[DFT (r2SCAN)] SnAlInMgSb4 (space group #82): compression modulus = 45 GPa
[r2SCAN+rVV10] GeAs (germanium arsenide) (space group #160): compression modulus = 36 GPa
[r2SCAN+U] Ti2Mn7O18 (space group #12): compression modulus = 180 GPa
[DFT (r2SCAN)] ordered Ga0.2Al0.8N (space group #44): compression modulus = 208 GPa
[DFT (r2SCAN)] Sc5As4Te (space group #71): compression modulus = 86 GPa
[DFT (r2SCAN)] MoGeSi (space group #107): compression modulus = 196 GPa
[DFT (r2SCAN)] PdS (palladium sulfide) (space group #131): compression modulus = 111 GPa
[DFT (r2SCAN)] Fe12Y11C18 (space group #217): compression modulus = 156 GPa
[DFT (PBEsol)] Fe2RuTe6 (space group P-31m): compression modulus = 111 GPa
[r2SCAN+U] TiAl6Ni6SrO18 (space group #148): compression modulus = 190 GPa
[DFT (r2SCAN)] KBa3Hf2Nb2O12 (space group P-4m2): compression modulus = 179 GPa
[DFT (r2SCAN)] Zr3PbSr2O9 (space group #62): compression modulus = 142 GPa
[DFT (r2SCAN)] WO3 (tungsten trioxide) (space group #168): compression modulus = 132 GPa; vs experiment: WO3 (P21/c): bulk modulus 27 GPa
[DFT (r2SCAN)] IrOs2W (space group #63): compression modulus = 391 GPa
[DFT (PBEsol)] Sc3B3N (space group #12): compression modulus = 175 GPa
[DFT (r2SCAN)] SnTi2SrO6 (space group #107): compression modulus = 75 GPa